Calculated properties

compound & case & theory & remark & result \\
\hline
gas-phase formation of RhH(PF3)2 and SiHCl3 from RhCl(PF3)2 and SiH2Cl2 via ligand exchange & - & ωB97M-V//ωB97X-D3(BJ) & not checked against measurements & enthalpy change at 298 K from the separated reactants to the singlet activated complex of step 2 of 2 -54.3 kJ/mol \\
180° domain wall on (10$\bar{1}$0) in wurtzite-type ZnO containing an O vacancy & zigzag IDB*, defect charge +2 e, 1 defect/101 Å² of domain wall, wall constrained to stay flat while moving & HSE06 on r²SCAN+rVV10 geometries & not checked against measurements; uncorrected for its images' field, which can attract the wall & energy barrier for the domain wall to step through the defect in the easier direction 0.895 eV; E$_{b}$ (wall step through the defect, harder direction) 1.405 eV; overall migration barrier of the domain wall past the defect in the easier direction 1.740 eV; overall energy barrier for the domain wall to pass the defect, harder direction 1.851 eV \\